Computed values

With PBE0-D3(BJ)//ωB97X-D3(BJ), we obtain for gaseous SbCl2(OiPr) (name: dichloro(isopropoxo)antimony) (remark: not checked against measurements; the ion is at best metastable) an adiabatic IE of 9.35 eV.